Computed values

HSEsol run on ScMnRuSi2 (space group I-4m2), (100) surface, 7.7 Å film finished: theoretical band gap Eg = 0.00 eV
BLYP run on hafnium tantalum germanide (Hf₂TaGe₂) (space group P4/mbm), neutral tantalum vacancy (V_Ta), supercell of 30 atoms finished: near-Fermi-level density of states (DOS, window half-width ≈ 0.4 eV) = 0.487 states/eV per atom
r2SCAN meta-GGA run on Ti-Co-Zn compound Ti₄CoZn₃ (space group P4/mmm) (remark: doubtful: a missing or small moment may come from starting with too little spin, or none) finished: near-Fermi-level density of states (DOS, window half-width ≈ 0.4 eV) = 0.838 states/eV per atom
DD-PBE0+SOC run on Zn₈S₄Se₃Te (space group P3m1), neutral sulfur vacancy (V_S) (site 3 of 4), supercell of 48 atoms finished: theoretical widest gap in the density of states around EF = 0.997 eV, theoretical highest occupied to lowest unoccupied eigenvalue gap = 0.997 eV
SOGGA11 run on TlIn3ZrTe4 (space group P-1) finished: theoretical band gap Eg = 0.00 eV
r²SCAN-L run on calcium silver silicide (Ca₂AgSi₃) (space group Fmmm) finished: near-Fermi-level density of states (DOS, window half-width ≈ 0.4 eV) = 0.205 states/eV per atom
r²SCAN+rVV10 run on YScO3 (space group Pnma), Fe substituting for Sc, 25% Fe finished: theoretical widest gap in the density of states around EF = 1.634 eV, theoretical highest occupied to lowest unoccupied eigenvalue gap = 1.634 eV; vs experiment: YScO3 (phase not stated): band gap = 5.8 eV (film, co-sputtered on Ge)
DFT (PBEsol) run on strontium lead tin oxide (Sr₂PbSnO₆) (space group P2₁/c), (010) surface plane, 11.8 Å thick film finished: electron affinity (EA) = 5.26 eV